Calculated properties

1. CaAlTaO$_5$ (C2/c, monoclinic), La$_{\mathrm{Ca}}$: r2SCAN with HSE06 band edges (remark: further charges may be stable) (+/0) thermodynamic transition level above the valence band edge 4.80 eV, (+/0) thermodynamic transition level below the conduction band edge 0.74 eV
2. BaSrZn$_2$O$_2$Se$_2$ (P3m1, trigonal), K$_{\mathrm{Ba}}$: r2SCAN with HSE06 band edges (remark: further charges may be stable) (0/-) thermodynamic transition level above the valence band edge 0.46 eV, (0/-) thermodynamic transition level below the conduction band edge 2.68 eV
3. low quartz (silicon dioxide), F$_{\mathrm{i}}$-C$_{\mathrm{Si}}$ pair: r²SCAN (remark: C_Si–F_i(0) can rearrange into a lower defect; C_Si–F_i can rearrange into a lower defect) (0/2-) thermodynamic transition level above the valence band edge 4.80 eV
4. AgZn2AlTe4 (I-42m), Ag on Zn's site: r2SCAN+rVV10 with HSE06 band edges (0/-) thermodynamic transition level above the valence band edge 0.17 eV, (0/-) thermodynamic transition level below the conduction band edge 1.91 eV
5. Tl$_3$BS$_3$ (P2$_1$/m, monoclinic), S$_{\mathrm{B}}$: r2SCAN with HSE06 band edges (+/-) thermodynamic transition level above the valence band edge 0.91 eV, (+/-) thermodynamic transition level below the conduction band edge 0.85 eV
6. zircon-type hafnium orthosilicate, H$_{\mathrm{i}}$-N$_{\mathrm{O}}$ pair: HSE (remark: N_O–H_i(-2) is lower with its parts further apart) (0/2-) thermodynamic transition level above the valence band edge 6.03 eV, (0/2-) thermodynamic transition level below the conduction band edge 1.21 eV
7. AlSb (F-43m), interstitial Sb: r2SCAN+rVV10 with HSE06 band edges (remark: further charges may be stable) (3+/+) thermodynamic transition level above the valence band edge 0.22 eV, (3+/+) thermodynamic transition level below the conduction band edge 1.54 eV, (+/0) thermodynamic transition level above the valence band edge 0.62 eV, (+/0) thermodynamic transition level below the conduction band edge 1.14 eV, (0/-) thermodynamic transition level above the valence band edge 0.86 eV, (0/-) thermodynamic transition level below the conduction band edge 0.90 eV
8. fergusonite YNbO4 (C2/c), N on O's site, site 8f at 0.25 0.47 0.2: r2SCAN with HSE06 band edges (3+/2+) thermodynamic transition level above the valence band edge 1.08 eV, (3+/2+) thermodynamic transition level below the conduction band edge 4.16 eV
9. Ba$_2$CaF$_6$ (Immm, orthorhombic), K$_{\mathrm{Ba}}$: HSE (0/-) thermodynamic transition level above the valence band edge 1.45 eV, (0/-) thermodynamic transition level below the conduction band edge 7.21 eV
10. ZB gallium(III) arsenide, Zr$_{\mathrm{Ga}}$: r2SCAN with HSE06 band edges (+/0) thermodynamic transition level above the valence band edge 1.05 eV, (+/0) thermodynamic transition level below the conduction band edge 0.31 eV
11. Ca$_5$MgTe$_6$ (C2/m, monoclinic), V$_{\mathrm{Te}}$, site 4i at 0.26 0 0.74: r2SCAN+rVV10 with HSE06 band edges (remark: further charges may be stable) (2+/+) thermodynamic transition level above the valence band edge 1.26 eV, (2+/+) thermodynamic transition level below the conduction band edge 1.12 eV, (+/0) thermodynamic transition level above the valence band edge 1.72 eV, (+/0) thermodynamic transition level below the conduction band edge 0.65 eV
12. Y$_4$Zr$_3$O$_{12}$ (P$\bar{1}$, triclinic), V$_{\mathrm{Y}}$, site 2i at 0.3 0.13 0.61: r2SCAN with HSE06 band edges (remark: further charges may be stable) (3+/2+) thermodynamic transition level above the valence band edge 0.80 eV, (3+/2+) thermodynamic transition level below the conduction band edge 5.03 eV, (2+/+) thermodynamic transition level above the valence band edge 1.02 eV, (2+/+) thermodynamic transition level below the conduction band edge 4.81 eV, (+/0) thermodynamic transition level above the valence band edge 1.30 eV, (+/0) thermodynamic transition level below the conduction band edge 4.53 eV
13. ordered InAs$_{0.5}$P$_{0.5}$ (I$\bar{4}$2d, tetragonal), P$_{\mathrm{i}}$: r2SCAN+rVV10 with HSE06 band edges (+/0) thermodynamic transition level above the valence band edge 0.69 eV, (+/0) thermodynamic transition level below the conduction band edge 0.22 eV
14. Ba$_4$Zr$_3$O$_{10}$ (I4/mmm, tetragonal), Dy$_{\mathrm{Ba}}$, site 4e at 0 0 0.3: HSE (remark: further charges may be stable; 4f levels left out) (+/0) thermodynamic transition level above the valence band edge 4.69 eV, (+/0) thermodynamic transition level below the conduction band edge 0.00 eV
15. PtI3 (C2/c), I vacancy, site 8f at 0.13 0.43 0.14: HSE (0/-) thermodynamic transition level above the valence band edge 0.70 eV, (0/-) thermodynamic transition level below the conduction band edge 0.30 eV
16. ZnGaAlO$_4$ (Imma, orthorhombic), Li$_{\mathrm{Zn}}$: DD-RSH-CAM (remark: further charges may be stable) (+/0) thermodynamic transition level above the valence band edge 1.59 eV, (+/0) thermodynamic transition level below the conduction band edge 5.19 eV, (0/-) thermodynamic transition level above the valence band edge 1.82 eV, (0/-) thermodynamic transition level below the conduction band edge 4.96 eV
17. α-quartz germania (P3$_1$21, trigonal), B$_{\mathrm{Ge}}$: r²SCAN (remark: the host may rearrange around B_Ge(+1)) (+/0) thermodynamic transition level above the valence band edge 0.01 eV
18. Ba$_3$InSe$_4$Br (I4/mcm, tetragonal), In$_{\mathrm{Ba}}$, site 8h at 0.15 0.65 0: r2SCAN+rVV10 with HSE06 band edges (remark: further charges may be stable) (+/-) thermodynamic transition level above the valence band edge 0.98 eV, (+/-) thermodynamic transition level below the conduction band edge 2.17 eV
19. MoSeS (P-6m2), F on Se's site: DD-RSH-CAM (remark: further charges may be stable) (+/0) thermodynamic transition level above the valence band edge 0.84 eV, (+/0) thermodynamic transition level below the conduction band edge 0.18 eV
20. wurtzite-derived Mg$_2$PN$_3$, Cu$_{\mathrm{i}}$: r2SCAN with HSE06 band edges (2+/+) thermodynamic transition level above the valence band edge 0.92 eV, (2+/+) thermodynamic transition level below the conduction band edge 4.14 eV
21. InAl$_2$Sb$_3$ (Cc, monoclinic), Sb$_{\mathrm{In}}$: r2SCAN+rVV10 with HSE06 band edges (remark: further charges may be stable) (2+/+) thermodynamic transition level above the valence band edge 0.36 eV, (2+/+) thermodynamic transition level below the conduction band edge 1.25 eV, (+/0) thermodynamic transition level above the valence band edge 0.75 eV, (+/0) thermodynamic transition level below the conduction band edge 0.87 eV
22. RuSe2 (Pa-3), interstitial H: r2SCAN with HSE06 band edges (+/0) thermodynamic transition level above the valence band edge 1.25 eV, (+/0) thermodynamic transition level below the conduction band edge 0.01 eV
23. praseodymium oxytelluride (I4/mmm, tetragonal), N$_{\mathrm{Te}}$: r2SCAN with HSE06 band edges (remark: 4f levels left out) (+/0) thermodynamic transition level above the valence band edge 1.59 eV, (+/0) thermodynamic transition level below the conduction band edge 0.77 eV
24. AgNiSbS$_3$ (P2$_1$2$_1$2$_1$, orthorhombic), V$_{\mathrm{Sb}}$: r2SCAN with HSE06 band edges (+/-) thermodynamic transition level above the valence band edge 0.43 eV, (+/-) thermodynamic transition level below the conduction band edge 1.29 eV, (-/2-) thermodynamic transition level above the valence band edge 1.47 eV, (-/2-) thermodynamic transition level below the conduction band edge 0.26 eV, (2-/3-) thermodynamic transition level above the valence band edge 1.47 eV, (2-/3-) thermodynamic transition level below the conduction band edge 0.25 eV
25. In4Se3 (Pnnm), P on Se's site, site 4g at 0.35 0.1 0: DD-RSH-CAM (0/-) thermodynamic transition level above the valence band edge 0.00 eV, (0/-) thermodynamic transition level below the conduction band edge 0.59 eV
26. h-boron nitride, V$_{\mathrm{N}}$: HSE (+/0) thermodynamic transition level above the valence band edge 3.35 eV, (+/0) thermodynamic transition level below the conduction band edge 2.20 eV, (0/-) thermodynamic transition level above the valence band edge 4.28 eV, (0/-) thermodynamic transition level below the conduction band edge 1.27 eV
27. Cu$_6$Zn$_3$As$_4$S$_{12}$ (R3, rhombohedral), Mg$_{\mathrm{Cu}}$, site 9b at 0.04 0.59 0: HSE (+/-) thermodynamic transition level above the valence band edge 1.04 eV, (+/-) thermodynamic transition level below the conduction band edge 0.60 eV
28. KB21H18 (C2), H vacancy, site 4c at 0.24 0.78 0.23: DD-RSH-CAM (+/0) thermodynamic transition level above the valence band edge 3.85 eV, (+/0) thermodynamic transition level below the conduction band edge 3.15 eV, (0/-) thermodynamic transition level above the valence band edge 4.82 eV, (0/-) thermodynamic transition level below the conduction band edge 2.18 eV
29. ordered Mg$_{0.5}$Zn$_{0.5}$Se (I$\bar{4}$2d, tetragonal), V$_{\mathrm{Mg}}$: r2SCAN+rVV10 with HSE06 band edges (remark: further charges may be stable) (-/2-) thermodynamic transition level above the valence band edge 1.56 eV, (-/2-) thermodynamic transition level below the conduction band edge 1.50 eV
30. α-magnesium pyrovanadate (P2$_1$/c, monoclinic), Mg$_{\mathrm{i}}$: HSE (remark: further charges may be stable) (2+/+) thermodynamic transition level above the valence band edge 2.33 eV, (2+/+) thermodynamic transition level below the conduction band edge 2.46 eV, (+/0) thermodynamic transition level above the valence band edge 3.16 eV, (+/0) thermodynamic transition level below the conduction band edge 1.63 eV
31. m-hafnia, Ta$_{\mathrm{Hf}}$-N$_{\mathrm{O}}$ pair: HSE (3+/0) thermodynamic transition level above the valence band edge 1.41 eV, (3+/0) thermodynamic transition level below the conduction band edge 4.28 eV, (0/-) thermodynamic transition level above the valence band edge 5.02 eV, (0/-) thermodynamic transition level below the conduction band edge 0.66 eV, (-/2-) thermodynamic transition level above the valence band edge 5.52 eV, (-/2-) thermodynamic transition level below the conduction band edge 0.17 eV
32. SrSc2(SeO3)4 (P-1), interstitial H: HSE (+/-) thermodynamic transition level above the valence band edge 3.36 eV, (+/-) thermodynamic transition level below the conduction band edge 2.27 eV